First-principles data

wolframite-type magnesium tungstate, uniaxially strained by +1.5% along [100], zero transverse strain by PET-OMAD-S+D3(BJ) (machine-learned potential) => strain energy per atom 1.637 meV/atom, tension-positive uniaxial stress 3.209 GPa
paramelaconite (Cu$_{4}$O$_{3}$), -2.4% (110) biaxial strain, out-of-plane dimension fixed by PBEsol (remark: doubtful) => strain energy per atom 14.79 meV/atom, direction-averaged in-plane stress σ$_{ip}$ (positive for tension) -8.888 GPa
NbRuCoPt in Pmmm, +3% (001) biaxial strain, out-of-plane dimension fixed by PET-OMat-S (machine-learned potential) => strain energy per atom 39.55 meV/atom, direction-averaged in-plane stress σ$_{ip}$ (positive for tension) 13.72 GPa
TaMo15 in Pm-3m, +1% biaxial strain in the (001) plane by HSE12 (remark: doubtful) => strain energy per atom 5.419 meV/atom
Al$_{2}$InGa$_{5}$As$_{7}$Sb in Pm, uniaxially strained by +1% along [001], zero transverse strain by PBEsol => strain energy per atom 0.903 meV/atom, tension-positive uniaxial stress 1.257 GPa
Cr$_{6}$FeCoB$_{4}$ in Amm2, +1.6% (001) biaxial strain, out-of-plane dimension fixed by PET-OMat-S (machine-learned potential) => strain energy per atom 8.680 meV/atom, direction-averaged in-plane stress σ$_{ip}$ (positive for tension) 9.056 GPa
Na$_{3}$Ag$_{3}$As$_{2}$ in R-3m, +2.4% uniaxial strain parallel to [1-100] by r²SCAN => strain energy per atom 1.155 meV/atom, tension-positive uniaxial stress 0.762 GPa
CaRhO$_{6}$Br in P312, ε$_{biax}$ = +1.2% in the (0001) plane by CHGNet 0.3.0 (machine-learned potential) => strain energy per atom 3.029 meV/atom, direction-averaged in-plane stress σ$_{ip}$ (positive for tension) 3.040 GPa
manganese(II) nitride in I4/mmm, +3% uniaxial strain parallel to [001] by PBEsol (remark: not the ground state; doubtful) => strain energy per atom 8.777 meV/atom
KBa$_{2}$BiO$_{5}$ in Immm, ε$_{biax}$ = -1.5% in the (010) plane by LAK => strain energy per atom 5.164 meV/atom, direction-averaged in-plane stress σ$_{ip}$ (positive for tension) -2.584 GPa
YScInN3 in Imm2, +1.5% uniaxial strain along [001] by MS2 => strain energy per atom 2.421 meV/atom, tension-positive uniaxial stress 4.340 GPa
Nb4W5 in I4/mmm, +1.2% uniaxial strain along [110] by PET-OMAD-S (machine-learned potential) => strain energy per atom 1.428 meV/atom, tension-positive uniaxial stress 2.344 GPa
Bi$_{5}$SbS$_{4}$Te$_{5}$ in P3m1, ε$_{biax}$ = +2% in the (0001) plane by rev-vdW-DF2 => strain energy per atom 5.318 meV/atom, direction-averaged in-plane stress σ$_{ip}$ (positive for tension) 1.397 GPa
YTiF$_{6}$ in Fm-3m, ε$_{biax}$ = -0.5% in the (110) plane by PET-OMat-S (machine-learned potential) => strain energy per atom 0.378 meV/atom, direction-averaged in-plane stress σ$_{ip}$ (positive for tension) -0.668 GPa
CaRh$_{3}$Ge$_{2}$ in P6/mmm, uniaxially strained by -3% along [0001], zero transverse strain by HISS => strain energy per atom 15.89 meV/atom, tension-positive uniaxial stress -10.58 GPa
KCNS in Pbcm, +2% uniaxial strain parallel to [100] by LDA => strain energy per atom 0.644 meV/atom, tension-positive uniaxial stress 0.572 GPa